* an O vacancy in amorphous Ga-Zn oxide (Ga:Zn = 2:1), 168-atom sample no. 8, Fermi level at the conduction band minimum, against ½O2: HISS (remark: a learned potential made the glass; not checked against measurements) site-minimum formation energy, charge 0 2.95 eV
* 2H-tungsten disulfide (P6₃/mmc, #194), Er replacing W: HSE06 (remark: a charge may not be stable; not checked against measurements) lowest stable charge state -3 e
* substitutional N on the O site in amorphous Ga-Zn-O (Ga:Zn = 1:2), site: O, original coordination: 4 Zn (1.95, 1.97, 2.00, 2.02 Å): HISS (remark: a learned potential made the glass; not checked against measurements, and a related check on crystals missed; one site in one model) reaction energy Er for occupying the vacant O site from ½N₂ (charge state going from 0 to -1, electron chemical potential at the CBM, negative if downhill) -0.73 eV, reaction energy Er for occupying the vacant O site from ½N₂ (charge state going from +2 to -1, electron chemical potential at the CBM, negative if downhill) -1.96 eV
* the aqueous conversion of [Co(C2H3O3)(H2O)4]⁺ (octahedral, quartet, ligand bound by 1 alcohol OH and 1 carboxyl O, protonated at coordinated alcohol O) to [Co(C2H3O3)(H2O)5]⁺ (octahedral, quartet, ligand bound by 1 carboxyl O, protonated at alcohol O), balanced by liquid water; ligand, in any protonation state: glycolate: r2SCAN-D4/SMD//B3LYP-D4 with no outer waters (remark: not checked against measurements) standard Gibbs energy difference (products − reactants) at 25 °C -2.6 kJ mol⁻¹
* gas-phase ion-pair dissociation e⁻ + AlCl(SH) → Al(SH)⁺ + Cl⁻ + e⁻: PBE0-D3(BJ)//ωB97X-D3(BJ) (remark: not checked against measurements) thermochemical reaction threshold ΔE(0 K) 8.35 eV
* C-type yttria, H in an interstitial position, charge 0, spin 1/2, about C3 symmetry, nucleus: H with 6 O at 2.43 to 2.51 Å and 4 Y at 2.44 to 2.48 Å, part of the defect and with the most spin: PBEsol on HSE06 geometries (remark: this charge is never the stable one) A_iso(¹H) 911 MHz, axial component b of the ¹H hyperfine tensor (with A∥ = a + 2b) 0.70 MHz, atomic spin population (Voronoi partitioning) 0.522 electrons
* defect complex of an oxygen vacancy and an added hydrogen atom near the a-Al₂O₃/a-InGaZnO₄ heterointerface, at a depth of 0.4 Å in amorphous Al₂O₃ from interface 2: HISS (remark: one site in one model; one charge is only metastable; the passivant doesn't stay bonded at the defect; includes a wider rearrangement of the stack; an unsure charge correction; the same calculation in HSE06 missed its lab check) defect level (+3/+2) above EV of a-InGaZnO₄ 4.89 eV, defect level (+3/+1) above EV of a-InGaZnO₄ 3.77 eV
* Al(CH₃CH(CH₂)CH₃)(CH₃) adspecies on the Al-terminated (110) surface of Al₃Ti: RPBE//rev-vdW-DF2 (remark: the same calculation in rev-vdW-DF2 missed its lab check; some starts fell apart, so it may be short-lived) formation energy E_f with respect to solid aluminum and gaseous CH₄ and H₂ 3.61 eV
* gas-phase reaction MoBr4 + H2 → MoHBr3 + HBr: CCSD(T)//ωB97M-V (remark: not checked against measurements; oxidative addition wasn't searched) enthalpy of activation, ΔH‡, at T = 298 K for a single step, with separated reactants as the zero of enthalpy 121.2 kJ mol⁻¹
* polar orthorhombic (Pca21) HfO2 with Ba on 3.12% of the cation sites and compensating vacancies on 1.56% of the O sites, (111) film at -2% biaxial strain, one quasi-random Hf31BaO63 cell: r2SCAN+rVV10 mass density ρ 10.631 g/cm³, effective polar phonon frequency 318 cm-1
* gaseous W(CO)4(NH3)⁺, doublet, cation of: amminetetracarbonyltungsten: ωB97X-D3(BJ) zero point energy (ZPE) 1.941 eV
* ScPd (Pm-3m): r2SCAN + Boltzmann transport (remark: this method missed its lab check) λ_mfp at 295 K, from ρλ/ρe-ph 7.65 nm, current-weighted average mean free path of electrons at 295 K 8.04 nm
* free-standing (110) slab of polar orthorhombic (Pca21) ZrO₂ with 8 cation layers, c-axis polarization, substitution of 2 F for one O on both sides of the slab (2 per side, cell area 37 Å²): one-shot HSE06 on r2SCAN+rVV10 orbitals and geometries (remark: this method missed its lab check; the k-mesh can miss a band edge) ionisation energy I from bulk Ev (mean of top and bottom faces) 10.24 eV
* antipolar orthorhombic (Pbca) ZrO₂ doped with 18.8 cat.% Sb, charge-compensated by oxygen vacancies on 4.69% of the O sites, cell and ions relaxed to zero stress, single Zr₂₆Sb₆O₆₁ SQS cell: LDA (remark: not checked against measurements; a more distorted form of the stress-free antipolar phase is lower) ΔE vs. Pca2_1 12.8 meV per formula unit
* electron-attachment-induced fragmentation of vapor-phase GeH₂Br₂ into GeHBr₂⁻ and neutral H: r2SCAN-D4//ωB97X-D3(BJ) (remark: not checked against measurements) thermochemical reaction threshold ΔE(0 K) 0.17 eV
* wurtzite BeO (P63mc), vacancy of Be next to a vacancy of O, charge -2, atom: Be with 4 O at 1.54 to 1.71 Å, 2.6 Å from the defect: PBEsol ΔSCF on r2SCAN geometries (remark: such values missed their lab check, which had only other elements) ΔEB(Be 1s) relative to the perfect crystal -1.57 eV